Simulation summary

When the (1 0 0) surface plane of PrMn$_{2}$Ge$_{2}$ (No. 139) (t$_{film}$ = 3.9 Å) is calculated with r²SCAN (remark: doubtful), the work function is 3.91 eV. When neutral antisite In on the Y sublattice ($\mathrm{In_{Y}}$) in Y$_{3}$PdAuAgIn$_{3}$ (No. 143) (27-atom cell, chemical potentials of the pure elements) is calculated with r2SCAN+D3(BJ)-ATM+SOC (remark: doubtful: it includes the strain energy of another functional's geometry), the defect formation energy is 1.93 eV. When neutral Xe at an interstitial site ($\mathrm{Xe_{i}}$) in LiRuF$_{6}$ (No. 149) (24-atom simulation cell) is calculated with r²SCAN, the net spin moment of the cell is 6.999 μB and the largest spin moment on one atom is 2.137 μB. When a neutral vacancy on the Zr sublattice ($\mathrm{V_{Zr}}$) (site 4 of 5) in ScZr$_{12}$Al$_{3}$ (No. 123) (32-atom simulation cell) is calculated with HSE, the density of states within about 0.4 eV of the Fermi level is 0.802 states/eV per atom. When Cs2NH5 (Cm) is calculated with r²SCAN, the volume is 20.6 Å³ per atom. We ran r²SCAN on N substituting for S in Ba3SSe2 (P-3m1) (1 in 4) (remark: doubtful) and found that its substitution energy is 5.07 eV. We ran GGA-PBEsol on the (11-20) surface plane of BaPdCuSi (No. 160) (t$_{film}$ = 4.2 Å) and found that its work function is 3.12 eV. We ran r²SCAN on the (11-20) surface of Sc4GaC2Sb (P-6m2) (6.6 Å film) and found that its surface energy is 1.33 J/m². We ran N12 on a neutral C vacancy in RbAmCO5 (P63/mmc) (48-atom cell) and found that its net spin moment of the cell is 20 μB and its largest spin moment on one atom is 4.193 μB. We ran HSE on the (0 1 0) surface plane of Pb$_{4}$SnS$_{4}$Se (No. 8) (t$_{film}$ = 4.2 Å) and found that its calculated smallest direct gap is 2.279 eV. We ran r²SCAN on an Au atom occupying an Ir lattice site ($\mathrm{Au_{Ir}}$) (site 2 of 3) in Y$_{2}$FeIr$_{4}$P$_{3}$ (No. 21) (1 in every 12 substituted) and found that its density of states within about 0.4 eV of the Fermi level is 0.333 states/eV per atom, its spin polarisation near the Fermi level is 4.34 %, its net spin moment of the cell is 8.092 μB and its largest spin moment on one atom is 2.821 μB. When Si substituting for S (next to 2 Cu and 2 Ge) in Cu2GeS3 (Imm2) (1 in 15) is calculated with DFT-LDA, the density of states within about 0.4 eV of the Fermi level is 0.250 states/eV per atom. We ran GGA-PBEsol on neutral antisite Pt on the Fe sublattice ($\mathrm{Pt_{Fe}}$) in FePt$_{2}$Ni$_{5}$ (No. 65) (32-atom simulation cell) and found that its density of states within about 0.4 eV of the Fermi level is 1.304 states/eV per atom, its spin polarisation near the Fermi level is -38.89 %, its net spin moment of the cell is 24 μB and its largest spin moment on one atom is 2.921 μB. We ran HSE06+D3 on a free-standing 2D crystal of BaSeS (No. 63) (3-layer-thick film) and found that its calculated band gap is 2.02 eV. When the (1 0 0) surface plane of ZrMoSi (No. 62) (t$_{film}$ = 3.5 Å) is calculated with GGA-PBEsol, the surface energy is 2.82 J/m². When the (001) surface of ZrNb2Mo2 (Cmcm) (7.0 Å film) is calculated with DFT-LDA, the work function is 4.40 eV.